Simulation summary

According to HSE06, a substitutional chromium impurity at the germanium site in zinc-blende Ge$_{0.5}$Si$_{0.5}$ (F$\bar{4}$3m) (ordered cell, defect charge -1, 2S = 3) (remark: rough, as its electronic state depends on the k-points; rough, as an atom is too loosely held to be harmonic) has a Cr–Si bond-stretching stiffness for each of the 3 Si atoms closest to Cr of 7.0 eV/Å² and a Cr–Si stretching force constant for the 4th nearest Si atom of 8.0 eV/Å².